Crystal	Space group	Theory	HSE06 rms displacement of Ga along one axis at 298 K [Å]	Average vibrational frequency of Ga (HSE06) [cm-1]
orthorhombic Gd3GaO6	Cmc21	harmonic phonons in HSE06 (as a correction to r2SCAN's, with PBEsol's Born charges)	0.067	253